Computed values

[DFT-HSE06] tetragonal CaBe2PAs in I4mm: energy of formation = -0.70 eV per atom
[MACE-MPA-0 (machine-learned potential)] trigonal ditantalum silicide in P-3m1, (10-10)-plane biaxial strain: -3%, cell clamped out of plane (remark: without LO-TO splitting): top optical phonon = 454 cm⁻¹